Within HSE12s, the (11-20) surface of La6Co2Pd (space group P-31m) (3.5 Å film) (remark: doubtful: it includes the strain energy of another functional's geometry) is found to have a surface energy γ of 0.8 J m-2.

Within DFT-PBEsol, the (010) surface of Ba2AuN2 (space group C2/c) (slab thickness = 6.4 Å) is found to have a surface energy γ of 0.5 J m-2.

The (11-20) surface of KPrS2 (space group R-3m) (slab thickness = 4.1 Å) was studied in SevenNet-0 (machine-learned potential), where its surface energy γ equals 0.5 J m-2.

The (100) surface of LaPt3Sb (space group I4mm) (slab thickness = 10.4 Å) was studied in DFT-HSE06 (remark: doubtful: it includes the strain energy of another functional's geometry), where its surface energy γ equals 1.0 J m-2.

Within PET-OMat-S (machine-learned potential), the (110) surface of ScZr2Bi (space group Cmcm) (8.3 Å film) is found to have a surface energy γ of 1.4 J m-2.

The (10-10) surface of Sc3CoGa3Sn2 (space group P-62m) (slab thickness = 6.0 Å) was studied in DFT-PBEsol, where its surface energy γ equals 1.0 J m-2.

The (001) surface of BaCuSi (space group P213) (slab thickness = 13.1 Å) was studied in DFT-r2SCAN, where its surface energy γ equals 0.8 J m-2.

The (010) surface of SrN6 (space group Fddd) (11.5 Å film) was studied in DFT-PBEsol, where its surface energy γ equals 0.3 J m-2.

Within DFT-PBEsol, the (110) surface of Mg3Y2 (space group P4/mmm) (7.9 Å film) is found to have a surface energy γ of 1.0 J m-2.

The (110) surface of In3Ga2Te5 (space group I4/mmm) (9.1 Å film) was studied in r2SCAN+SOC (remark: doubtful: it includes the strain energy of another functional's geometry), where its surface energy γ equals 0.2 J m-2.

The (100) surface of BaAl2S4 (space group P4/nbm) (slab thickness = 7.7 Å) was studied in DFT-PBEsol, where its surface energy γ equals 0.3 J m-2.

The (11-20) surface of InSbSe2 (space group R-3m) (slab thickness = 18.7 Å) was studied in PET-OMAD-S (machine-learned potential), where its surface energy γ equals 0.4 J m-2.